Simulation summary

HfTaPt10 intermetallic (No. 12) by MS1 => density of states within about 0.4 eV of the Fermi level 0.745 states/eV per atom
La3Te2S (C2/m) by HSE06 => density of states within about 0.4 eV of the Fermi level 0.508 states/eV per atom
NbRh2Al3 (P4/mmm) by r2SCAN-L => density of states within about 0.4 eV of the Fermi level 0.384 states/eV per atom
HfSc2Cu3Al6 intermetallic (No. 12) by r2SCAN => density of states within about 0.4 eV of the Fermi level 0.419 states/eV per atom, highest zone-centre vibration of the computed cell 385.4 cm⁻¹, energy of mixing from HfCuAl2 and ScCuAl2 in the P4/mmm structure -4.142 meV/atom
IrRhPt4Al6 (I4/mmm) by BEEF-vdW => density of states within about 0.4 eV of the Fermi level 0.322 states/eV per atom
SnSi4Ge (No. 8) by r2SCAN => density of states within about 0.4 eV of the Fermi level 0.093 states/eV per atom, highest zone-centre vibration of the computed cell 476.4 cm⁻¹
Sc4Co (P-1) by BLYP => density of states within about 0.4 eV of the Fermi level 1.244 states/eV per atom
ordered Zr1.5Ti0.5VC3 (No. 156), on the lattice of Ta3TiV2C6 by LDA => density of states within about 0.4 eV of the Fermi level 0.337 states/eV per atom
TaNb2Mo2Rh (I4mm), at 8 GPa by LDA => density of states within about 0.4 eV of the Fermi level 0.685 states/eV per atom
Cu3Rh intermetallic (No. 71) by PBEsol => density of states within about 0.4 eV of the Fermi level 0.874 states/eV per atom, highest zone-centre vibration of the computed cell 256.9 cm⁻¹
TaVIr6Al4 intermetallic (No. 139) by HISS => density of states within about 0.4 eV of the Fermi level 0.158 states/eV per atom, highest zone-centre vibration of the computed cell 430.6 cm⁻¹, energy of mixing from TaIr3Al2 and VIr3Al2 in the P4/mmm structure -45.35 meV/atom
Sr4NiPtCu2P4 (No. 44), +2% biaxial strain in the (001) plane by r2SCAN+SOC (remark: doubtful) => density of states within about 0.4 eV of the Fermi level 0.306 states/eV per atom
TiTa3Nb2C6 (P3m1) by PBEsol => density of states within about 0.4 eV of the Fermi level 0.322 states/eV per atom, shear modulus (Hill average) 222.2 GPa, Young's modulus (Hill average) 541.9 GPa, elastic constant C11 606.1 GPa, elastic constant C12 164.5 GPa, elastic constant C13 196.8 GPa
Fe3N2 (I4/mmm), +1.5% uniaxial strain along [100] by PBEsol (remark: not the ground state) => density of states within about 0.4 eV of the Fermi level 1.113 states/eV per atom, highest zone-centre vibration of the computed cell 667.8 cm⁻¹, largest spin moment on one atom 2.106 μB, energy relative to the unstrained cell 1.225 meV/atom, uniaxial stress, positive in tension 3.105 GPa
niobium vanadium fluoride NbVF6 (No. 139), +4.5% biaxial strain in the (001) plane, other dimensions held by PBEsol => density of states within about 0.4 eV of the Fermi level 0.488 states/eV per atom, highest zone-centre vibration of the computed cell 533.0 cm⁻¹, largest spin moment on one atom 2.106 μB, energy relative to the unstrained cell 44.45 meV/atom, mean in-plane stress, positive in tension 8.799 GPa
NbCo2Cu (Immm) by PBEsol => density of states within about 0.4 eV of the Fermi level 0.596 states/eV per atom
calcium zirconium niobium boride CaZrNb2B8 (No. 71) by PBEsol => density of states within about 0.4 eV of the Fermi level 0.156 states/eV per atom, shear modulus (Hill average) 229.4 GPa, Young's modulus (Hill average) 520.9 GPa, Poisson's ratio (Hill average) 0.135, longitudinal speed of sound in a polycrystal 9.769 km/s, transverse speed of sound in a polycrystal 6.344 km/s
gadolinium cobalt silicide GdCo2Si2 (No. 123), on the lattice of GdIr2Si2 by mBEEF => density of states within about 0.4 eV of the Fermi level 0.637 states/eV per atom, spin polarisation near the Fermi level 21.71 %, largest spin moment on one atom 6.952 μB
V2Rh2ZnIn intermetallic (No. 99) by optB88-vdW (remark: doubtful) => density of states within about 0.4 eV of the Fermi level 0.861 states/eV per atom
Sn4P7N (No. 146) by PBEsol => density of states within about 0.4 eV of the Fermi level 0.256 states/eV per atom, energy of mixing from SnN2 and SnP2 in the Pa-3 structure 50.12 meV/atom
palladium nickel phosphide PdNiP (No. 189) by PBEsol => density of states within about 0.4 eV of the Fermi level 0.539 states/eV per atom
FeIr3 intermetallic (No. 10) by PBEsol+SOC => density of states within about 0.4 eV of the Fermi level 1.055 states/eV per atom, largest spin moment on one atom 2.633 μB, largest orbital moment on one atom, in size 0.096 μB
Pt3AuZn2 (P4/mmm) by SOGGA => density of states within about 0.4 eV of the Fermi level 0.334 states/eV per atom
lanthanum gallium lead germanide La4Ga2Pb3Ge3 (No. 5) by LDA => density of states within about 0.4 eV of the Fermi level 0.514 states/eV per atom
Pt4Te4SSe3 (Cm) by r2SCAN+rVV10 => density of states within about 0.4 eV of the Fermi level 0.298 states/eV per atom
ordered Ba0.5Sr0.5LaPt4 (No. 71) by HSE06 => density of states within about 0.4 eV of the Fermi level 0.535 states/eV per atom
hafnium tantalum oxide HfTaO4 (No. 109) by r2SCAN => density of states within about 0.4 eV of the Fermi level 0.478 states/eV per atom
FeCu3 intermetallic (No. 123) by HSE06 => density of states within about 0.4 eV of the Fermi level 0.345 states/eV per atom, shear modulus (Hill average) 42.53 GPa, Young's modulus (Hill average) 113.9 GPa, elastic constant C11 146.6 GPa, elastic constant C12 106.1 GPa, elastic constant C13 103.2 GPa
barium bromide Ba2Br5 (No. 72), -2.25% biaxial strain in the (001) plane, other dimensions held by r2SCAN+SOC => density of states within about 0.4 eV of the Fermi level 0.230 states/eV per atom
V10NiPt intermetallic (No. 2) by PBEsol => density of states within about 0.4 eV of the Fermi level 0.981 states/eV per atom, shear modulus (Hill average) 75.82 GPa, Young's modulus (Hill average) 203.7 GPa, highest zone-centre vibration of the computed cell 334.2 cm⁻¹, Poisson's ratio (Hill average) 0.343, longitudinal speed of sound in a polycrystal 6.216 km/s
Mg2CdSc6Zn3 intermetallic (No. 65) by LDA => density of states within about 0.4 eV of the Fermi level 0.945 states/eV per atom
CaZn2Al2 intermetallic (No. 69) by LDA => density of states within about 0.4 eV of the Fermi level 0.345 states/eV per atom